DFT results

H2O* + O* → 2 OH* on the Al-terminated NiAl(100) surface by harmonic transition-state theory on optB88-vdW//rev-vdW-DF2 (remark: the same calculation in rev-vdW-DF2 missed its lab check on barriers; no saddle, as the path falls straight to the products) -> log10 of the site-normalized forward rate constant in s⁻¹ at unit coverages, 200 °C 12.4, log10 of the site-normalized forward rate constant in s⁻¹ at unit coverages, 300 °C 12.5, log10 of the site-normalized forward rate constant in s⁻¹ at unit coverages, 400 °C 12.6, log10 kb (s⁻¹ per site, unit coverages) at 300 °C 3.7
the reaction Ir(Me-amd)(CO)2* → Ir(CH3NC(CH3)NCH2)(CO)2* + H* on Ir(111) precovered with 6.2 CN per nm², 1.61 nm² cell, Me-amd: N,N'-dimethylacetamidinate by harmonic transition-state theory on rev-vdW-DF2 (remark: this method missed its lab check on clean surfaces' barriers; the layer rearranges into a higher form than its reference, and a lower one may exist; the search may have missed a lower arrangement of the layer) -> log10 of the forward rate coefficient in s⁻¹ at 200 °C 1.7, log10 of the forward rate coefficient in s⁻¹ at 300 °C 3.3, log10 of the forward rate coefficient in s⁻¹ at 400 °C 4.4, log10 of the unblocked reaction probability per gas-surface encounter at 300 °C (no blocking by the layer) 0.0
surface step N2H4* + O* → NH2NH* + OH* on an Ru(10-15) slab carrying 8.9 preadsorbed O atoms per nm², 1.35 nm² cell by harmonic transition-state theory on RPBE//rev-vdW-DF2 (remark: the layer rearranges into a higher form than its reference, and a lower one may exist; the search may have missed a lower arrangement of the layer) -> log10 of the site-normalized forward rate constant in s⁻¹ at unit coverages, 200 °C 9.7, log10 of the site-normalized forward rate constant in s⁻¹ at unit coverages, 300 °C 10.2, log10 of the site-normalized forward rate constant in s⁻¹ at unit coverages, 400 °C 10.5, log10 kb (s⁻¹ per site, unit coverages) at 300 °C 8.8
reaction MoH2Cp2* + O* → MoH2(Cp)* + cyclo[CH(O)CHCHCHCH]* on Mo(110) precovered with 11.4 O per nm², 1.75 nm² cell by harmonic transition-state theory on r2SCAN+rVV10//rev-vdW-DF2 (remark: the same calculation in rev-vdW-DF2 missed its lab check on clean surfaces' barriers; an adsorbate's ring lies on the surface, and has nearly left its metal; the layer rearranges into a lower form than its reference; the layer has a lower arrangement that the search missed; the barrier may be far too high, as the path may not begin at the reactant's lowest pose; the barrier may be too low, as DFT didn't follow the whole path; DFT didn't follow the whole path; may be too fast, as any rise to the separated fragments isn't counted) -> log10 of the site-normalized forward rate constant in s⁻¹ at unit coverages, 200 °C -10.7, log10 of the site-normalized forward rate constant in s⁻¹ at unit coverages, 300 °C -6.6, log10 of the site-normalized forward rate constant in s⁻¹ at unit coverages, 400 °C -3.6
the reaction SiH2OC(CF3)(CHC(CF3)(O))* → hfac* + SiH2* on Rh(100), hfac: hexafluoroacetylacetonate by harmonic transition-state theory on optB88-vdW//rev-vdW-DF2 (remark: the same calculation in rev-vdW-DF2 missed its lab check on barriers; the saddle is mainly another motion than the bond's breaking; a reactant or product has no intact minimum; further bonds break past the saddle) -> log10 of the forward rate coefficient in s⁻¹ at 200 °C 12.3, log10 of the forward rate coefficient in s⁻¹ at 300 °C 12.3, log10 of the forward rate coefficient in s⁻¹ at 400 °C 12.4